- amorphous oxide with a metal composition of In:Ga:Zn = 1:1:2, O atom (bonded to 2 In and 2 Zn; 2.51 Å from the defect) at an O vacancy (charge +2; the missing O was bonded to 1 In and 3 Zn; nearest metals Zn at 2.0 Å, Zn at 2.0 Å, Zn at 2.3 Å, In at 2.4 Å and In at 3.3 Å): HSE06 on r2SCAN geometries (remark: such values missed their lab check; a learned potential made the glass; includes a lasting rearrangement of the glass) quadrupole coupling C_Q of ¹⁷O 1.98 MHz
- amorphous oxide with a metal composition of In:Ga:Zn = 5:1:6, O atom (of a hydroxyl; neighbours Zn at 2.08 Å (which has 4 O), Zn at 2.13 Å (5 O), Zn at 2.16 Å (5 O); H at 0.978 Å; 0.98 Å from the defect) at interstitial H (charge -1; as a hydroxyl; nearest metals Zn at 2.3 Å, Zn at 2.4 Å, Zn at 2.8 Å, Zn at 2.8 Å and In at 2.8 Å): LAK on r2SCAN geometries (remark: such values missed their lab check; a learned potential made the glass; it may ionize in a larger cell; metals trap two of the electrons, and in HSE06 such forms are almost never as stable as charge +1; includes a lasting rearrangement of the glass) quadrupole coupling C_Q of ¹⁷O -5.68 MHz, field-gradient asymmetry η 0.37
- amorphous In-Ga-Zn oxide (In:Ga:Zn = 2:3:1), O atom (bonded to 2 In, 1 Ga and 1 Zn at 1.85 to 2.20 Å), defect-free, quenched sample 1: r2SCAN with semicore states (remark: such values missed their lab check; a learned potential made the glass) quadrupole coupling C_Q of ¹⁷O -2.92 MHz
- amorphous InGaZnO4 (cooled at 3 K/ps), O atom (bonded to 2 In and 1 Zn; 1.82 Å from the defect) at interstitial H (charge -1; as a hydroxyl; nearest metals In at 2.5 Å, In at 2.5 Å, In at 2.7 Å, Zn at 2.8 Å and Zn at 2.8 Å): LAK on r2SCAN geometries (remark: such values missed their lab check; a learned potential made the glass; it may ionize in a larger cell; metals trap two of the electrons, and in HSE06 such forms are almost never as stable as charge +1; includes a lasting rearrangement of the glass) quadrupole coupling C_Q of ¹⁷O 2.80 MHz
- amorphous oxide with a metal composition of In:Ga:Zn = 4:2:3, O atom (of a hydroxyl; neighbours Ga at 1.96 Å (which has 3 O), Zn at 1.99 Å (4 O), In at 2.30 Å (5 O); H at 1.035 Å; 1.04 Å from the defect) at an O vacancy holding two H (charge +2; as one H on metal and a hydroxyl; the missing O was bonded to 2 In and 2 Ga; nearest metals Ga at 1.8 Å, Ga at 2.2 Å, In at 2.4 Å, In at 2.5 Å and Zn at 3.5 Å): HSE06 on r2SCAN geometries (remark: such values missed their lab check; a learned potential made the glass) quadrupole coupling C_Q of ¹⁷O -2.51 MHz, field-gradient asymmetry η 0.27
- amorphous oxide with a metal composition of In:Ga:Zn = 1:1:4, O atom (bonded to 2 In and 2 Zn at 2.02 to 2.30 Å), defect-free, quenched sample 2: HSE06 on r2SCAN geometries (remark: such values missed their lab check; a learned potential made the glass; the sign means little, as η is near 1) quadrupole coupling C_Q of ¹⁷O 3.31 MHz
- amorphous-phase In2O3, O atom (bonded to 4 In; 3.32 Å from the defect) at an O vacancy holding one H (charge +1; as H on metal; the missing O was bonded to 4 In; nearest metals In at 2.0 Å, In at 2.1 Å, In at 2.4 Å, In at 2.4 Å and In at 3.7 Å): LAK on r2SCAN geometries (remark: such values missed their lab check; a learned potential made the glass) quadrupole coupling C_Q of ¹⁷O -1.17 MHz
- amorphous In-Ga-Zn oxide (In:Ga:Zn = 1:2:1), O atom (bonded to 1 In, 1 Ga and 2 Zn at 1.95 to 2.15 Å), defect-free, quenched sample 3: r2SCAN (remark: such values missed their lab check; a learned potential made the glass) quadrupole coupling C_Q of ¹⁷O 2.32 MHz, field-gradient asymmetry η 0.31
- In-Ga-O in the amorphous phase (In:Ga at. ratio 2:1), O atom (bonded to 3 In and 1 Ga; 2.40 Å from the defect) at interstitial H (charge -1; as H on metal; nearest metals In at 1.9 Å, In at 2.0 Å, In at 2.4 Å, Ga at 2.7 Å and Ga at 3.2 Å): HSE06 on r2SCAN geometries (remark: such values missed their lab check; a learned potential made the glass; usually not the lowest form at this charge) quadrupole coupling C_Q of ¹⁷O -2.09 MHz
- amorphous oxide with a metal composition of In:Ga:Zn = 1:3:6, O atom (bonded to 2 Ga and 1 Zn; 3.08 Å from the defect) at an O vacancy holding one H (charge +1; as H on metal; the missing O was bonded to 1 Ga and 3 Zn; nearest metals Ga at 1.7 Å, Zn at 2.1 Å, Zn at 2.4 Å, Zn at 2.8 Å and Zn at 3.3 Å): LAK on r2SCAN geometries (remark: such values missed their lab check; a learned potential made the glass) quadrupole coupling C_Q of ¹⁷O 5.05 MHz
- amorphous In-Ga-Zn oxide (In:Ga:Zn = 1:3:2), O atom (bonded to 3 In and 1 Zn; 3.88 Å from the defect) at interstitial H (charge -1; as H on metal; nearest metals In at 1.8 Å, Zn at 2.2 Å, Zn at 2.9 Å, Zn at 2.9 Å and Ga at 3.1 Å): r2SCAN (remark: such values missed their lab check; a learned potential made the glass; usually not the lowest form at this charge; includes a lasting rearrangement of the glass) quadrupole coupling C_Q of ¹⁷O -2.28 MHz, field-gradient asymmetry η 0.51
- amorphous oxide with a metal composition of In:Ga:Zn = 2:1:2, O atom (bonded to 2 In and 1 Ga at 1.86 to 2.08 Å), defect-free, quenched sample 2: r2SCAN (remark: such values missed their lab check; a learned potential made the glass) quadrupole coupling C_Q of ¹⁷O 5.99 MHz, field-gradient asymmetry η 0.61